Computed values

compound, symmetry, system, theory, remark, result, lab value
L10 TaIr, -, -, r2SCAN, -, G-modulus 116 GPa; E-modulus 308 GPa, -
W2FeNiSi2, Cmcm, treated as non-magnetic, r2SCAN, -, formation energy per atom -0.30 eV atom⁻¹, -
BeClF, P2_12_12_1, -, PBE0, -, bandgap calculated with the PBE0 hybrid functional 8.94 eV, -
MnBr3, C2/m, -, r2SCAN, -, formation energy per atom -0.95 eV atom⁻¹, -
CrB-type NdGa, -, -, PBE, 4f moments left out, magnetic moment per atom 0.00 μB per atom, -
KMn4P3, P4/mmm, -, r2SCAN, -, maximum local moment m_max 3.73 μ_B; magnetization 0.00 T; energy change from FM to the most stable non-FM ordering -292 meV per magnetic atom, -
BaFeCoAs2, I-4m2, "double counting: fixed, kelvin: 600", PBEsol+DMFT at 600 K with a fixed double counting, -, "spectral weight on magnetic ions normalised to the total at the poorer edge of the DMFT energy gap, assigned 0 if there is no gap or a broad band sets it 0.0 %", -
VZn, P4/mmm, -, r2SCAN, -, cell volume per atom 14.4 Å3/atom, -
Li5Mn2NbO8, I4/m, -, r2SCAN, -, cell volume per atom 9.0 Å3/atom, -
CsInSn2Se6, P1, start: r²SCAN, GW (G0W0 from r2SCAN), -, calculated E_gap 2.64 eV, CsInSn2Se6 (trigonal): band gap = 1.78 eV
LiSr2FeN2, P4_2/mnm, -, r2SCAN, -, magnetic moment per atom 0.00 μB per atom, -
Fe2Hf5O12, P-1, -, PBE, -, cell volume per atom 11.9 Å3/atom, -
BaSrSbCl, Pnma, -, HSE06, -, calculated direct gap E_g^dir 1.78 eV, -
CrMoOF4, P-1, -, r2SCAN+U, -, density ρ 4.73 g cm⁻³; decomposition energy (negative if stable) 57 meV/atom, -
BiSe2, C2/m, -, r2SCAN+rVV10, -, first-step gravimetric O2 capacity 4.4 %, -
LaGdAl4, F-43m, -, r2SCAN, -, formation energy per atom -0.53 eV atom⁻¹, -
Cu3FePdO8, C2, -, r2SCAN, -, cell volume per atom 10.4 Å3/atom, -
Fe2P2O7, Pmn2_1, -, r2SCAN+U, -, magnetic moment per atom 0.00 μB per atom, -
rhombohedral CsGeBr3, -, -, HSE06, -, calculated direct gap E_g^dir 1.89 eV, -
Hg3Mn2S3, Cm, -, r2SCAN+rVV10, -, density ρ 8.11 g cm⁻³; cohesion energy 2.84 eV atom⁻¹; electronic density of states at the Fermi level N(E_F) 0.414 per eV per atom, -
WMnP, Pnma, -, r2SCAN, -, density ρ 11.87 g cm⁻³; decomposition energy (negative if stable) 107 meV/atom; cohesion energy 5.17 eV atom⁻¹; electronic density of states at the Fermi level N(E_F) 0.42 per eV per atom, -
AgAlS2, P3m1, -, HSE06, -, calculated direct gap E_g^dir 2.94 eV, "AgAlS2 (chalcopyrite, I-42d): band gap = 3.13 eV"
K3AgSnS4, P2_1, -, r2SCAN, -, formation energy per atom -0.96 eV atom⁻¹, -
BiHgS2Cl, C2/m, -, LDA, -, formation energy per atom -0.48 eV atom⁻¹, -